Relaxed structures from a DFT study of a free-standing (100) film of 8 cation layers cut from anatase (I41/amd) TiO2; 2×1 cell, with 2 × (3 O replaced by 2 N) on each face per 72 Å² cell

They can include metastable forms, forms that only their symmetry keeps from distorting, and reference structures, such as a clean host or a free molecule. Many lattices were held, and may come from another functional. Learned potentials proposed many of the starting structures, and made any amorphous part.

A film (8 N, 52 O and 32 Ti atoms), relaxed in r2SCAN+rVV10:
92
Lattice="7.5494 0 0 0 9.5298 0 0 0 28.3" pbc="T T F"
O 1.889 9.436 7.008
O 5.664 9.434 7.007
N 0.001 1.784 7.49
N 3.777 1.784 7.49
O 1.889 4.091 7.473
O 5.664 4.092 7.474
Ti 0.001 9.515 7.459
Ti 3.776 9.515 7.459
Ti 1.889 2.317 7.691
Ti 5.664 2.318 7.691
O 1.889 6.618 9.241
O 5.664 6.618 9.241
Ti 1.889 4.647 9.257
Ti 5.664 4.647 9.257
N 0.002 8.867 9.256
N 3.776 8.867 9.256
O 0.002 5.006 9.366
O 3.776 5.006 9.366
O 1.889 2.626 9.464
O 5.664 2.626 9.464
Ti 0.002 7.009 9.645
Ti 3.776 7.009 9.645
Ti 0.002 9.46 11.119
Ti 3.776 9.46 11.119
O 1.889 0.32 11.249
O 5.664 0.32 11.249
O 0.002 1.893 11.322
O 3.776 1.893 11.322
O 1.889 4.29 11.278
O 5.664 4.291 11.278
Ti 1.889 2.309 11.407
Ti 5.664 2.309 11.407
O 0.002 7.426 11.363
O 3.777 7.426 11.363
Ti 1.889 4.733 13.105
Ti 5.664 4.733 13.105
O 1.889 2.761 13.223
O 5.664 2.761 13.223
O 0.002 5.135 13.187
O 3.776 5.135 13.187
O 0.001 9.078 13.152
O 3.776 9.078 13.152
O 1.889 6.717 13.261
O 5.664 6.717 13.261
Ti 0.001 7.113 13.363
Ti 3.776 7.113 13.363
Ti 0.001 0.037 14.937
Ti 3.776 0.037 14.936
O 1.889 0.432 15.04
O 5.664 0.432 15.04
O 0.002 2.015 15.113
O 3.777 2.015 15.113
O 1.889 4.389 15.077
O 5.664 4.389 15.077
O 0.002 7.602 15.148
O 3.776 7.602 15.148
Ti 1.889 2.417 15.196
Ti 5.664 2.417 15.196
Ti 1.889 4.842 16.893
Ti 5.664 4.842 16.893
O 0.002 9.254 16.937
O 3.777 9.254 16.937
O 1.89 2.86 17.022
O 5.664 2.86 17.022
O 0.002 5.257 16.978
O 3.777 5.257 16.978
O 1.889 6.83 17.051
O 5.664 6.83 17.051
Ti 0.002 7.221 17.182
Ti 3.777 7.221 17.181
Ti 0.002 0.142 18.655
Ti 3.777 0.142 18.655
O 1.889 4.524 18.836
O 5.664 4.524 18.836
O 0.002 2.144 18.934
O 3.777 2.144 18.934
Ti 1.89 2.503 19.043
Ti 5.664 2.503 19.043
N 0.002 7.813 19.044
N 3.777 7.813 19.044
O 1.889 0.532 19.06
O 5.664 0.532 19.059
Ti 1.889 4.833 20.609
Ti 5.664 4.833 20.609
O 1.89 3.058 20.826
O 5.664 3.058 20.826
N 0.002 5.366 20.809
N 3.777 5.366 20.809
Ti 0.002 7.164 20.841
Ti 3.777 7.164 20.841
O 1.889 7.243 21.293
O 5.664 7.244 21.293

A film (8 N, 52 O and 32 Ti atoms), relaxed in r2SCAN+rVV10:
92
Lattice="7.5494 0 0 0 9.5298 0 0 0 28.3" pbc="T T F"
O 5.635 9.25 7.008
O 1.905 9.463 7.046
N 7.489 1.759 7.401
O 1.901 4.079 7.405
Ti 7.517 9.491 7.441
N 3.83 1.755 7.45
O 5.649 4.161 7.488
Ti 3.799 9.507 7.469
Ti 1.878 2.283 7.626
Ti 5.668 2.39 7.678
Ti 1.881 4.559 9.193
O 1.908 6.679 9.191
N 7.534 8.882 9.246
Ti 5.681 4.683 9.28
O 0.005 5.04 9.331
O 5.644 6.647 9.267
O 3.787 8.863 9.266
N 1.879 2.604 9.407
O 3.771 5.038 9.405
O 5.667 2.654 9.461
Ti 0.029 7.02 9.628
Ti 3.737 6.957 9.657
Ti 7.546 9.456 11.113
O 1.899 0.293 11.205
O 5.647 0.304 11.203
Ti 3.764 9.487 11.247
O 7.539 1.876 11.348
Ti 1.876 2.341 11.274
O 1.87 4.316 11.268
O 5.679 4.291 11.281
O 0.029 7.425 11.349
O 3.78 1.877 11.363
Ti 5.676 2.321 11.402
O 3.738 7.414 11.359
Ti 1.879 4.693 13.09
Ti 5.669 4.736 13.119
O 3.781 9.085 13.135
O 7.538 9.077 13.139
O 1.887 2.782 13.232
O 5.659 2.759 13.221
O 3.773 5.132 13.187
O 7.547 5.133 13.193
O 5.66 6.715 13.239
O 1.885 6.723 13.268
Ti 0.008 7.109 13.354
Ti 3.76 7.078 13.364
Ti 7.547 0.033 14.928
Ti 3.772 0.043 14.963
O 1.888 0.427 15.015
O 5.657 0.43 15.029
O 3.774 2.008 15.12
O 7.546 2.01 15.114
Ti 1.883 2.428 15.147
O 1.886 4.404 15.082
O 5.66 4.387 15.078
O 3.778 7.605 15.137
O 7.542 7.602 15.139
Ti 5.664 2.418 15.198
Ti 1.884 4.825 16.89
Ti 5.661 4.845 16.9
O 3.773 9.254 16.929
O 7.546 9.253 16.927
O 1.885 2.865 17.014
O 5.66 2.858 17.021
O 3.773 5.256 16.983
O 7.547 5.256 16.982
O 1.886 6.834 17.042
O 5.66 6.829 17.043
Ti 0.003 7.218 17.174
Ti 3.768 7.212 17.178
Ti 7.547 0.14 18.647
Ti 3.773 0.14 18.653
O 1.886 4.523 18.838
O 5.66 4.525 18.837
O 3.775 2.141 18.931
O 7.545 2.141 18.929
O 1.886 0.53 19.043
Ti 1.885 2.502 19.02
Ti 5.661 2.502 19.046
N 0 7.812 19.037
N 3.771 7.812 19.038
O 5.659 0.53 19.057
Ti 1.885 4.814 20.611
Ti 5.661 4.838 20.611
O 1.885 3.042 20.816
O 5.661 3.061 20.827
N 0.003 5.363 20.811
N 3.769 5.362 20.811
Ti 0.003 7.163 20.835
Ti 3.768 7.161 20.837
O 5.66 7.231 21.281
O 1.886 7.261 21.292

A film (8 N, 52 O and 32 Ti atoms), relaxed in r2SCAN+rVV10:
92
Lattice="7.5494 0 0 0 9.5298 0 0 0 28.3" pbc="T T F"
O 1.884 9.415 7.003
O 5.659 9.45 7.015
N 0.002 1.785 7.489
N 3.766 1.785 7.489
O 1.883 4.107 7.484
O 5.659 4.085 7.472
Ti 0.003 9.515 7.461
Ti 3.766 9.516 7.46
Ti 1.884 2.335 7.691
Ti 5.659 2.308 7.69
O 5.658 6.618 9.239
Ti 1.883 4.647 9.279
Ti 5.658 4.646 9.252
O 1.884 6.618 9.254
N 3.77 8.866 9.257
N 7.548 8.866 9.259
O 3.773 5.006 9.37
O 7.544 5.006 9.372
O 1.884 2.627 9.464
O 5.66 2.623 9.464
Ti 3.772 7.008 9.647
Ti 7.545 7.009 9.649
Ti 0.003 9.462 11.12
Ti 3.767 9.465 11.118
O 1.885 0.317 11.251
O 5.66 0.322 11.25
O 3.773 1.894 11.319
O 7.546 1.894 11.321
O 1.885 4.285 11.289
O 5.658 4.29 11.279
Ti 1.885 2.323 11.412
Ti 5.661 2.303 11.401
O 3.773 7.427 11.367
O 7.545 7.427 11.368
Ti 1.883 4.723 13.149
Ti 5.66 4.735 13.098
O 1.886 2.746 13.222
O 5.66 2.762 13.227
O 3.773 5.14 13.188
O 7.546 5.14 13.185
O 3.778 9.081 13.153
O 7.542 9.08 13.156
O 1.886 6.721 13.277
O 5.658 6.719 13.265
Ti 3.771 7.112 13.35
Ti 7.548 7.116 13.364
Ti 0.009 0.044 14.94
Ti 3.761 0.056 14.931
O 1.885 0.43 15.025
O 5.661 0.439 15.054
O 3.775 2.021 15.12
O 7.546 2.018 15.121
O 1.879 4.367 15.074
O 5.664 4.392 15.078
Ti 5.664 2.411 15.18
Ti 1.883 2.452 15.212
O 3.779 7.61 15.152
O 7.54 7.606 15.155
Ti 5.665 4.847 16.879
O 3.779 5.273 16.947
O 0.028 9.257 16.946
O 3.744 9.264 16.94
O 1.885 2.834 17.038
O 5.666 2.87 17.031
Ti 1.884 4.823 17.005
O 7.539 5.267 16.976
O 1.886 6.848 17.056
O 5.658 6.845 17.053
Ti 3.766 7.214 17.113
Ti 0 7.219 17.165
Ti 0.031 0.145 18.663
Ti 3.743 0.157 18.652
O 5.632 4.533 18.846
O 3.776 2.123 18.95
N 1.902 4.552 18.893
O 5.659 0.525 19.033
O 0.001 2.13 18.959
Ti 5.668 2.473 19.002
O 1.892 0.496 19.096
Ti 1.89 2.579 19.083
N 3.784 7.786 19.056
N 7.536 7.8 19.06
Ti 5.685 4.779 20.606
Ti 1.859 4.838 20.654
O 5.67 3.032 20.826
Ti 3.785 7.187 20.78
Ti 7.526 7.165 20.828
O 1.89 3.064 20.896
O 3.814 5.353 20.862
N 7.501 5.359 20.853
O 1.913 7.14 21.274
O 5.623 7.276 21.297

A film (8 N, 52 O and 32 Ti atoms), relaxed in r2SCAN+rVV10:
92
Lattice="7.5494 0 0 0 9.5298 0 0 0 28.3" pbc="T T F"
O 1.863 9.24 7.012
O 5.682 9.459 7.053
N 0.059 1.751 7.447
N 3.717 1.755 7.398
O 5.68 4.075 7.403
Ti 3.743 9.487 7.444
O 1.877 4.164 7.493
Ti 0.029 9.503 7.474
Ti 5.656 2.278 7.622
Ti 1.896 2.394 7.673
Ti 5.66 4.556 9.189
O 5.685 6.675 9.197
Ti 1.909 4.673 9.296
O 3.784 5.036 9.331
O 1.874 6.642 9.279
O 0.016 8.857 9.272
N 3.761 8.876 9.251
N 5.657 2.599 9.403
O 7.548 5.034 9.407
O 1.896 2.645 9.455
Ti 3.806 7.014 9.629
Ti 7.516 6.952 9.665
Ti 3.771 9.457 11.116
O 1.875 0.291 11.211
O 5.676 0.288 11.209
O 3.768 1.869 11.342
Ti 5.654 2.332 11.266
O 1.906 4.279 11.285
O 5.649 4.31 11.268
Ti 7.545 9.482 11.253
O 0.008 1.87 11.357
Ti 1.902 2.329 11.403
O 3.806 7.417 11.356
O 7.516 7.406 11.368
Ti 5.659 4.687 13.087
O 0.003 9.078 13.144
O 1.886 2.738 13.214
O 5.666 2.775 13.231
Ti 1.894 4.717 13.164
O 0.001 5.13 13.186
O 3.777 5.131 13.183
O 3.773 9.066 13.15
O 1.891 6.713 13.262
O 5.66 6.718 13.279
Ti 3.787 7.096 13.328
Ti 7.54 7.075 13.373
Ti 3.766 0.06 14.927
Ti 0.012 0.04 14.971
O 1.885 0.417 15.019
O 5.666 0.423 15.037
O 0.002 2.004 15.114
O 3.775 2.005 15.113
Ti 5.669 2.419 15.134
O 1.891 4.36 15.067
O 5.661 4.397 15.085
O 7.548 7.598 15.149
Ti 1.885 2.449 15.211
O 3.778 7.586 15.155
Ti 5.677 4.803 16.896
O 3.783 5.262 16.942
O 0.033 9.247 16.942
O 3.741 9.256 16.931
O 1.874 2.824 17.03
O 5.682 2.854 17.013
Ti 1.879 4.801 17.033
O 7.543 5.263 16.957
Ti 3.772 7.179 17.046
O 1.901 6.845 17.089
O 5.65 6.841 17.087
Ti 7.546 7.205 17.182
Ti 3.742 0.181 18.633
Ti 0.033 0.119 18.669
O 5.671 4.487 18.844
O 3.773 2.099 18.892
N 1.883 4.534 18.896
O 5.649 0.49 19.018
O 0.011 2.097 18.968
Ti 5.684 2.458 19.002
O 3.792 7.805 19.026
N 7.536 7.787 19.048
O 1.911 0.458 19.103
Ti 1.886 2.578 19.111
Ti 5.672 4.736 20.626
Ti 1.883 4.858 20.677
O 5.652 2.966 20.805
Ti 3.806 7.162 20.825
O 1.906 3.06 20.897
N 3.837 5.383 20.853
N 7.491 5.378 20.901
Ti 7.517 7.176 20.855
O 1.908 7.202 21.245
O 5.638 7.43 21.288

A film (8 N, 52 O and 32 Ti atoms), relaxed in r2SCAN+rVV10:
92
Lattice="7.5494 0 0 0 9.5298 0 0 0 28.3" pbc="T T F"
O 5.635 9.25 7.019
O 1.905 9.456 7.051
N 3.83 1.756 7.45
N 7.489 1.759 7.402
O 1.902 4.086 7.413
Ti 7.518 9.491 7.448
O 5.65 4.161 7.49
Ti 3.798 9.507 7.477
Ti 1.879 2.292 7.625
Ti 5.669 2.389 7.677
Ti 1.882 4.552 9.21
O 1.91 6.68 9.2
Ti 5.683 4.683 9.281
O 0.005 5.041 9.336
O 5.644 6.648 9.272
O 3.787 8.864 9.276
N 7.536 8.881 9.254
N 1.88 2.599 9.405
O 3.772 5.038 9.412
O 5.667 2.654 9.462
Ti 0.03 7.02 9.636
Ti 3.736 6.954 9.661
Ti 0 9.456 11.121
O 1.9 0.286 11.218
O 5.649 0.305 11.211
O 7.54 1.875 11.345
Ti 1.875 2.358 11.281
O 1.869 4.307 11.276
O 5.682 4.291 11.284
Ti 3.758 9.493 11.252
O 3.781 1.877 11.361
Ti 5.679 2.316 11.395
O 0.032 7.422 11.358
O 3.737 7.411 11.368
Ti 1.877 4.676 13.137
Ti 5.675 4.733 13.119
O 3.789 9.08 13.147
O 7.532 9.074 13.15
O 1.888 2.765 13.225
O 5.66 2.758 13.221
O 3.775 5.134 13.181
O 7.548 5.134 13.195
O 5.66 6.714 13.248
O 1.888 6.727 13.293
Ti 3.756 7.068 13.341
Ti 0.007 7.11 13.363
Ti 0.007 0.034 14.938
Ti 3.756 0.075 14.96
O 1.888 0.416 15.008
O 5.66 0.43 15.053
O 3.775 2.009 15.119
O 7.548 2.01 15.106
O 1.889 4.378 15.075
O 5.66 4.386 15.08
Ti 5.675 2.411 15.182
Ti 1.877 2.468 15.163
O 3.79 7.593 15.155
O 7.532 7.6 15.151
Ti 5.68 4.826 16.905
O 3.782 5.266 16.94
O 0.033 9.251 16.943
O 3.738 9.262 16.933
O 1.871 2.836 17.025
O 5.682 2.852 17.017
Ti 1.876 4.786 17.02
O 7.541 5.268 16.955
Ti 3.76 7.179 17.049
O 5.65 6.838 17.09
O 1.901 6.857 17.083
Ti 0.002 7.216 17.18
Ti 3.737 0.189 18.64
Ti 0.031 0.123 18.665
O 5.67 4.49 18.839
O 3.774 2.104 18.889
N 1.882 4.543 18.895
O 5.646 0.494 19.029
O 0.007 2.102 18.964
Ti 5.685 2.46 19.02
O 3.789 7.809 19.025
N 7.538 7.791 19.046
O 1.911 0.463 19.1
Ti 1.883 2.59 19.09
Ti 5.671 4.756 20.623
Ti 1.881 4.85 20.675
O 5.652 2.983 20.811
N 3.832 5.387 20.85
Ti 3.8 7.165 20.824
O 1.904 3.056 20.887
N 7.493 5.384 20.899
Ti 7.522 7.182 20.853
O 1.908 7.218 21.25
O 5.638 7.42 21.281

A film (8 N, 52 O and 32 Ti atoms), relaxed in r2SCAN+rVV10:
92
Lattice="7.5494 0 0 0 9.5298 0 0 0 28.3" pbc="T T F"
O 3.761 2.291 7.038
O 0.019 2.54 6.991
N 1.823 0.484 7.411
N 5.726 0.475 7.384
Ti 5.699 2.278 7.446
O 3.761 7.697 7.4
Ti 1.854 2.271 7.452
O 0.007 7.593 7.5
Ti 7.544 9.363 7.641
Ti 3.778 9.5 7.592
O 1.872 2.934 9.224
N 5.677 2.894 9.25
O 3.756 5.115 9.151
Ti 3.776 7.225 9.186
O 0.011 5.142 9.255
Ti 7.531 7.096 9.313
O 1.892 6.745 9.406
O 5.651 6.758 9.351
O 0.006 9.144 9.438
N 3.769 9.194 9.379
Ti 1.924 4.806 9.618
Ti 5.627 4.757 9.591
O 0.014 1.99 11.217
O 3.763 1.988 11.22
Ti 5.666 2.35 11.155
Ti 3.777 9.487 11.214
O 5.674 0.407 11.313
O 1.93 4.393 11.334
O 5.62 4.396 11.323
O 3.78 7.506 11.284
O 7.54 7.534 11.301
Ti 7.542 9.482 11.325
O 1.877 0.397 11.366
Ti 1.891 2.333 11.361
Ti 3.785 7.12 13.099
O 1.881 2.757 13.168
O 5.671 2.783 13.183
O 3.779 5.131 13.225
O 7.546 5.136 13.191
O 1.889 6.719 13.227
O 5.661 6.726 13.216
Ti 7.536 7.098 13.204
O 3.791 9.084 13.203
O 7.533 9.112 13.193
Ti 1.896 4.744 13.314
Ti 5.656 4.699 13.275
Ti 0.007 9.464 15.025
Ti 3.766 9.509 14.986
O 1.884 0.367 15.076
O 5.666 0.371 15.108
O 0.002 1.961 15.084
O 3.774 1.954 15.074
Ti 5.677 2.333 15.095
O 1.872 4.319 15.097
O 5.68 4.348 15.107
O 3.783 7.522 15.132
O 7.542 7.548 15.117
Ti 1.878 2.355 15.202
O 3.787 5.163 16.934
Ti 3.775 7.099 16.94
O 1.883 2.743 17.017
O 5.673 2.77 16.999
Ti 5.672 4.717 16.975
O 7.54 5.173 16.987
O 0.044 9.162 16.977
O 3.732 9.159 16.966
Ti 1.886 4.724 17.086
O 1.901 6.754 17.08
O 5.651 6.756 17.083
Ti -0.001 7.116 17.146
Ti 3.739 0.043 18.681
Ti 0.038 9.524 18.709
O 0.013 1.995 18.95
O 3.771 1.982 18.895
N 1.896 4.432 18.922
O 5.659 4.38 18.862
O 5.653 0.378 19.043
Ti 5.684 2.332 18.986
O 1.908 0.352 19.15
Ti 1.889 2.463 19.116
O 3.793 7.7 19.076
N 7.537 7.661 19.05
Ti 5.671 4.597 20.659
Ti 1.887 4.74 20.708
O 5.657 2.828 20.8
Ti 3.812 7.039 20.848
O 1.903 2.936 20.902
N 7.487 5.243 20.918
N 3.845 5.252 20.89
Ti 7.515 7.046 20.855
O 1.904 7.056 21.261
O 5.647 7.313 21.309
